[r2SCAN + spin-orbit coupling] CsRbK2OBr2 [I4mm, tetragonal]: spin-splitting energy ΔE (VB) = 0.00 meV, conduction-band spin splitting = 0.00 meV
[r2SCAN + spin-orbit coupling] C9H6BrClS [P21/c]: spin-splitting energy ΔE (VB) = 0.00 meV, valence-band spin-splitting coefficient α = 0.00 eV Å, conduction-band spin splitting = 0.00 meV, linear spin-splitting coefficient of the conduction band = 0.00 eV Å